Computed values

According to G0W0@ωB97X-D3(BJ)//ωB97X-D3(BJ), gaseous NbF5(C2H4) (name: (ethylene)pentafluoroniobium) (remark: not checked against measurements) has a binding energy of occupied level 1, counted from the highest, with levels of like energy grouped of 11.9 eV, a binding energy of occupied level 2, counted from the highest, with levels of like energy grouped of 14.2 eV, a binding energy of occupied level 3, counted from the highest, with levels of like energy grouped of 14.4 eV, a binding energy of occupied level 4, counted from the highest, with levels of like energy grouped of 15.0 eV, a binding energy of occupied level 5, counted from the highest, with levels of like energy grouped of 15.5 eV and a binding energy of occupied level 6, counted from the highest, with levels of like energy grouped of 15.6 eV.
At the DFT-HSE06 level, a Ge vacancy near the interface of SiO2 on Si0.5Ge0.5(001) strained to Si (9.1 Å into the Si0.5Ge0.5 from interface 2, at a site bonded to 2 Ge + 2 Si) (remark: one site in one model) shows a total spin magnetization in charge state -1 of 1 μB, a minimum Si-Ge distance across the vacancy (q = -1) of 3.03 Å and a maximum Hirshfeld spin moment on a single atom (Si), charge state -1 of 0.25 μB.
According to HISS, vanadium on the Zn site in wurtzite ZnO (total magnetization (μB): 0 for q = +3, 1 for q = +2) has a mass-weighted structural difference ΔQ = (Σ m<sub>i</sub> ΔR_i²)^½ between charge states +3 and +2 of 2.38 amu^½ Å and a maximum ionic displacement between the +3 and +2 charge states of 0.10 Å.
According to rev-vdW-DF2, atomic I on Si-terminated TaSi<sub>2</sub>(10-12) with 7.9 Si per nm² preadsorbed (supercell area of 1.53 nm²) (remark: the surface itself rearranges) has a net Bader charge of the adsorbate of -0.46 e, a ΔΦ (after minus before adsorption) of 0.10 eV and a top harmonic vibrational frequency of the adsorbed species of 144 cm^-1.
According to HISS, Hf on the Si site next to the N vacancy in beta-Si<sub>3</sub>N<sub>4</sub> (N site type: 3 × Si at mean 1.73 Å, spin polarization 1 μB at q = 0 and 0 μB at q = -1) (remark: such values missed their lab check) has an E<sub>em</sub> for electron capture at q = 0 (vertical, if radiative) of 2.37 eV, a Franck-Condon photoionization energy for electron release from charge -1 of 4.01 eV, a classical (Franck-Condon) emission energy for radiative hole capture at charge -1 of 2.61 eV and a vertical absorption energy for exciting a valence band electron to the defect at charge 0 of 4.26 eV.
According to binary-encounter-Bethe (BEB) theory on G0W0 levels//ωB97X-D3(BJ), gaseous Si(CH2tBu)F3 (name: trifluoro(neopentyl)silane) (remark: not checked against measurements) has a σ<sub>ion</sub> (total, electron impact, 12 eV) of 0.0301 Å², a σ<sub>ion</sub> (total, electron impact, 15 eV) of 1.14 Å², a σ<sub>ion</sub> (total, electron impact, 20 eV) of 4.82 Å², a σ<sub>ion</sub> (total, electron impact, 30 eV) of 11.3 Å², a σ<sub>ion</sub> (total, electron impact, 50 eV) of 17.2 Å² and a σ<sub>ion</sub> (total, electron impact, 70 eV) of 19.0 Å².
At the harmonic transition-state theory on RPBE//rev-vdW-DF2 level, the splitting of adsorbed CH<sub>2</sub>CH into adsorbed C<sub>2</sub>H<sub>2</sub> and one hydrogen adatom on the silicon-terminated (210) face of HfSi (axis lengths b < c < a) shows a base-10 logarithm of the forward reaction rate constant in s⁻¹ at 200 °C of 2.1, a base-10 logarithm of the forward reaction rate constant in s⁻¹ at 300 °C of 4.0, a base-10 logarithm of the forward reaction rate constant in s⁻¹ at 400 °C of 5.4 and a log10(k<sub>rev</sub>/s⁻¹) at 300 °C, per site at unit coverages of 7.3.
According to RPBE on r2SCAN geometries, Mg at an interstitial site in TiAlN<sub>2</sub> (space group I4<sub>1</sub>/amd, no. 141) (chemically ordered alloy) (remark: not checked against measurements; a lower, disordered structure isn't counted; it pushes an atom of Al off its site) has a dissolution energy of Mg, referenced to bulk Mg of 7.93 eV.
At the PBEsol ΔSCF on r2SCAN+rVV10 geometries level, a Zr atom (in C5H5Zr; bonded to 5 C, and to 3 O of the surface) of the adsorbed product of the step O-H* + (O)2Zr(C5H5)(NMe2)* → (O)3Zr(C5H5)* + HNMe2 (earlier: ZrCp(NMe2)3 binds at O-H and loses NMe2 as HNMe2, then the grafted group loses NMe2 as HNMe2 to another O-H) on (-111)-oriented monoclinic ZrO<sub>2</sub> after surface hydroxylation (4.5 × 10¹⁴ OH/cm² in bridging sites) (adsorbed at a surface density of 0.75 × 10¹⁴ per cm²) (remark: its lab check passed, but had no case like this; its calibration, in a metal, may not carry over; the product may have lower forms; less sure for a transition metal in a compound) shows a Zr 3d5/2 binding energy (referenced to the vacuum level of the adsorbate-free surface, calibrated to one measured line) of 185.60 eV.
At the RPBE//rev-vdW-DF2 level, the reaction Hf(N(CH<sub>3</sub>)<sub>2</sub>)2(NH<sub>3</sub>)* = Hf(N(CH<sub>3</sub>)<sub>2</sub>)2* + NH<sub>3</sub>* on the HfN(100) surface terminated by Hf/N (remark: only an estimate, as no saddle converged) shows a reaction barrier measured from the adsorbed reactant of 0.87 eV.
According to detailed balance with unit sticking on RPBE//rev-vdW-DF2, EtCpH on Ir(100) (EtCpH: 1-ethylcyclopentadiene) (remark: the same calculation in rev-vdW-DF2 missed its lab check on binding energies) has a log10 of the thermal desorption rate constant k<sub>des</sub> in s⁻¹ at 200 °C of 5.8, a log10 of the thermal desorption rate constant k<sub>des</sub> in s⁻¹ at 300 °C of 8.2 and a log10 of the thermal desorption rate constant k<sub>des</sub> in s⁻¹ at 400 °C of 9.8.
According to r2SCAN+rVV10, a gain peak (mostly the O-H stretch of hydrogen-bonded OH bonded to Si) in the infrared difference spectrum (after less before, reacting groups only, field normal to the surface, 20 cm-1 line width) of the step O-H* + Hf(MeCp)2Me(OMe) → O-Hf(MeCp)Me(OMe)* + MeCpH on α-cristobalite SiO2(101) with 4.9 single silanols per nm² (1.6 nm² cell) (remark: such values missed their lab check in r2SCAN+rVV10; the product may have lower forms) has a harmonic vibrational frequency of 3255 cm^-1.
At the LC-ωPBE-D3(BJ)/SMD//B3LYP-D4 level, the aqueous cleavage of the Si-O bond of SiH3-OSiH3 (a cluster model of hydrogen silsesquioxane) by OH⁻ (3 further explicit waters, etchant at 1 mol/L, associative path) (remark: this method missed its lab check) shows a maximum Gibbs energy rise from the reactants or any minimum to a later transition state at 25 °C of 33.8 kJ mol⁻¹ and a common logarithm of the transition-state theory (TST) rate per bond per second in 1 molar etchant at 25 °C of 6.9.
At the r2SCAN+rVV10 level, Ge(111) terminated with 1 ML H (one per top Ge atom) and carrying an extra 6.4 H/nm² (1.25 nm² supercell) (remark: a rebuilt layer, which a real surface needn't reach; from a provisional projection) shows an average ICOHP of the H-Ge bonds for added H coordinated to 1 Ge of -6.00 eV and a ⟨ICOBI⟩(H–Ge), added H, CN_Ge = 1 of 0.95.
According to RPBE, Cu substituting for W at the coincidence interface of tetragonal WSi<sub>2</sub>(110) with N-terminated TiN(111) (one impurity atom per 0.71 nm², near-coincidence match of 4:9 surface cells, in-plane rotation 0.2°, misfit accommodated by straining TiN 1.2% and 0.4%) (remark: the same calculation in r2SCAN missed its lab check; an idealized interface, with no sites tried inside the TiN; the fracture surfaces are metastable) has a ΔW<sub>sep</sub> per solute atom (Rice-Wang), solute on the WSi<sub>2</sub> fracture surface, negative for embrittlement of -1.63 eV.
At the LAK on r2SCAN geometries level, an O atom (bonded to 3 In and 1 Ga at 2.00 to 2.31 Å) in amorphous In-Ga-Zn-O (In:Ga:Zn = 3:1:1) (melt-quench model no. 7, without defects) (remark: such values missed their lab check; a learned potential made the glass) shows a ¹⁷O quadrupolar coupling constant C_Q of -1.89 MHz.
According to HISS, Sr on the La site in A-type La<sub>2</sub>O<sub>3</sub> (total magnetization (μB): 2 for q = +1, 1 for q = 0) (remark: the same atoms are lower as another defect; such values missed their lab check) has an E<sub>em</sub> for electron capture at q = +1 (vertical, if radiative) of 3.80 eV.
At the DFT-r2SCAN level, the 11 non-hydroxyl O atoms (those within 4 Å of the defect) at interstitial H (charge +1; as a hydroxyl; nearest metals Ga at 2.7 Å, Ga at 2.7 Å, In at 2.8 Å, In at 2.8 Å and In at 3.0 Å) in amorphous In-Ga-Zn-O (In:Ga:Zn = 4:1:1) (remark: not checked against measurements; a learned potential made the glass; without the cell's charged background, about 0.2 eV higher per unit of positive charge) shows an average initial-state O 1s core-level binding energy shift relative to the same atoms in the defect-free structure of 0.13 eV.
At the RPBE on r2SCAN geometries level, Ca migration by the vacancy mechanism in WC (space group P-6m2) (on W's site, paired with a vacancy of W, rich limits set by the pure elements or spontaneous vacancies, ignoring other compounds) (remark: the same calculation in r2SCAN missed its lab check; may not be converged with the cell's size; diffusion in real samples may be far faster) shows a Q with thermal equilibrium vacancies (W-rich limit) of 8.85 eV and a Q with thermal equilibrium vacancies (C-rich limit) of 8.44 eV.
At the LAK on r2SCAN geometries level, InGaZnO4 (R3m) with V on 11.1% of the Ga sites (1.4×10²¹ cm⁻³) (crystal with Ga and Zn in separate layers, periodic array of neutral dopants, at the undoped r2SCAN lattice, site symmetry m, no spin-orbit coupling) (remark: not checked against measurements; another form is close in energy, and other methods may prefer it) shows a calculated ⟨E⟩ − E<sub>v</sub> of the majority-spin impurity band in the bandgap of 1.84 eV, a calculated E<sub>min</sub> − E<sub>VBM</sub> for the majority-spin impurity band in the gap of 1.82 eV, a calculated highest energy of the dopant-induced gap band in the majority spin channel with respect to the VBM of 1.85 eV, an occupation of the spin-up (majority) impurity band in the bandgap of 100 %, a V contribution to the majority-spin impurity band in the band gap of 81 % and a percentage of the dopant-induced majority-spin band in the gap residing on the atoms next to vanadium of 12 %.
According to PBEsol on r2SCAN+rVV10 geometries, an isolated slab of 6 cation layers cleaved from bulk rutile TiO<sub>2</sub> (P42/mnm) along the (110) plane (2 × 1 lateral supercell, no passivation, Gd_Ti ×2 and V_O ×1 per 38 Å² cell, dopants in the outermost cation plane) (remark: not checked against measurements; includes a lasting rearrangement of the host) has a solution energy (taking up bixbyite Gd2O3 and giving off rutile TiO2) of 0.293 eV per Gd and a doping-induced change in the vacuum level difference (dopant-side surface minus opposite surface) of -0.47 eV.
According to r2SCAN ΔSCF, a Zn atom (neighbours O at 1.93, 1.95 and 1.98 Å; H at 1.65 Å; nearest metal Zn at 2.77 Å; 1.65 Å from the defect) at interstitial H (charge -1; as H on metal; nearest metals Zn at 1.7 Å, In at 2.0 Å, Zn at 2.7 Å, In at 2.8 Å and Zn at 2.9 Å) in amorphous In-Zn-O with In:Zn = 1:2 (remark: not checked against measurements; a learned potential made the glass; usually not the lowest form at this charge; includes a lasting rearrangement of the glass; without the cell's charged background, about 0.2 eV higher per unit of positive charge) has a Zn 2p BE shift vs. mean Zn BE of the defect-free film of -0.01 eV.
At the rev-vdW-DF2//r2SCAN+rVV10 level, the reaction Hf(NH2)2* + 2 Cl* → Hf vacancy + HfCl2(NH2)2(g) at a top Hf atom (originally bonded to 4 O and 3 Cl) on chlorinated monoclinic HfO2(-111), with 9.2 Cl per nm² (1.31 nm² cell) (remark: not checked against measurements; includes the strain of a crowded layer; may include a rearrangement of the surface) shows a ΔE<sub>des</sub> of the etch product of 2.71 eV.
At the rev-vdW-DF2//r2SCAN+rVV10 level, the etch step *Al + *NH2 + HCl(g) → *Al-Cl + NH3(g) (HCl turning NH2 into NH3; once the site has reacted with 1 HCl) on AlN(10-10) with each surface Al terminated by one F and each surface N by one H (cell area 0.93 nm²) (remark: not checked against measurements; a higher saddle may lie on the way; includes the relief of any strain from the step before; the saddle covers only a later part of the step; the saddle covers only part of the step) shows a reverse barrier height (from an intermediate state) of 3.19 eV.